We ran r2SCAN+rVV10 on trigonal ReSeTe in P3m1 (fixed CrSeTe cell) (remark: without LO-TO splitting) and found that its maximum zone-center phonon frequency (no LO-TO splitting) is 200 cm^-1.

We ran MACE-MPA-0 (machine-learned potential) on orthorhombic BiIn2SbS6 in Pmn2_1 (+1.5% biaxial strain parallel to (100)) (remark: without LO-TO splitting) and found that its maximum zone-center phonon frequency (no LO-TO splitting) is 331 cm^-1.

When rhombohedral SrHfO3 (strontium hafnium oxide) in R-3 (+2% biaxial strain parallel to (0001)) is calculated with DFT-PBEsol (remark: without LO-TO splitting), the maximum zone-center phonon frequency (no LO-TO splitting) is 630 cm^-1.

When monoclinic Sr2P2O7 (distrontium diphosphate) in C2/m (under +1.12% shear between [001] and [010]) is calculated with r2SCAN+D4 (remark: without LO-TO splitting), the maximum zone-center phonon frequency (no LO-TO splitting) is 1107 cm^-1.

We ran DFT (r2SCAN) on triclinic ZnMgSeS in P1 (remark: without LO-TO splitting) and found that its maximum zone-center phonon frequency (no LO-TO splitting) is 353 cm^-1.

When trigonal HgCd2SeTe2 in P3m1 is calculated with DFT (r2SCAN) (remark: without LO-TO splitting), the maximum zone-center phonon frequency (no LO-TO splitting) is 165 cm^-1.

We ran PET-OMAD-S (machine-learned potential) on tetragonal Cd4SnSe5 in I-4 (remark: without LO-TO splitting) and found that its maximum zone-center phonon frequency (no LO-TO splitting) is 184 cm^-1.

When Ba2MgSbO6 in Fm-3m is calculated with DFT-PBEsol (remark: without LO-TO splitting), the maximum zone-center phonon frequency (no LO-TO splitting) is 682 cm^-1.